{"formula": "AlO6Y3", "sg": "#36", "xc": "r²SCAN", "gap slope with pressure [meV/GPa]": 24.4, "theoretical gap slope with log volume [eV]": -3.70, "hydrostatic bulk modulus [GPa]": 151}
{"formula": "Mg2In8Ga", "sg": "P4/mmm", "xc": "r²SCAN", "plasma frequency [eV]": 7.24, "rms Fermi velocity [×10⁵ m/s]": 11.2, "resistivity times mean free path [×10⁻¹⁶ Ω m²]": 11.0, "lowest plasma frequency [eV]": 6.64, "highest plasma frequency [eV]": 7.52, "resistivity times mean free path along best axis [×10⁻¹⁶ Ω m²]": 10.3}
{"formula": "K3O12U4", "sg": "#166", "xc": "r2SCAN+U", "mean Bader basin volume (K) [Å³]": 17.9, "mean Bader basin volume (U) [Å³]": 15.3, "mean Bader basin volume (O) [Å³]": 15.8}
{"formula": "AgIn2LiS4", "sg": "#82", "xc": "r²SCAN", "electron density of states mass [m_e]": 0.23, "effective density of conduction states at 300 K [per cm³]": 2.8e+18, "distance to the next conduction band [eV]": 1.78, "hole mass [m_e]": 1.4, "hole density of states mass [m_e]": 3.9, "effective density of valence states at 300 K [per cm³]": 1.9e+20}
{"formula": "Al3CuHf3Ir2", "sg": "#189", "xc": "r²SCAN", "interband ε2 (3 eV)": 17, "interband ε2 (5 eV)": 12}
{"formula": "BaF7FeNi", "sg": "#9", "xc": "r2SCAN+U shifted to the HSE06 gap", "refractive index at long wavelengths": 1.59, "electronic permittivity": 2.53, "refractive index at 589 nm": 1.61, "birefringence at long wavelengths": 0.029, "birefringence at 589 nm": 0.035, "Abbe number": 41}
{"formula": "CaMg2Ni2", "sg": "I4/mmm", "xc": "r²SCAN", "volume [Å³ per atom]": 18.9}
{"formula": "InNb", "sg": "#11", "xc": "r²SCAN", "formation energy [eV per atom]": -0.04}
{"formula": "BCePt3", "sg": "#99", "xc": "r²SCAN", "mean interband ε2 from 800 to 2500 nm": 30}
{"formula": "AuCaO6Pt2", "sg": "#65", "xc": "r²SCAN", "nearest neighbours (Au–O) [Å]": 2.02, "nearest neighbours (Pt–O) [Å]": 2.02, "nearest neighbours (Ca–O) [Å]": 2.34}
{"formula": "Sc6MgPt5", "sg": "Immm", "xc": "r²SCAN", "reflectance (450 nm) [%]": 31, "reflectance (550 nm) [%]": 42, "reflectance (633 nm) [%]": 55, "reflectance (650 nm) [%]": 57}
{"formula": "Pt(SO4)2 (platinic sulfate)", "sg": "#14", "xc": "r2SCAN+rVV10", "hole mass within layers [m_e]": 5.1, "hole density of states mass [m_e]": 10, "effective density of valence states at 300 K [per cm³]": 8.3e+20, "distance to the next valence band of its spin [eV]": 0.00, "distance to the valence top of the other spin [eV]": 0.06}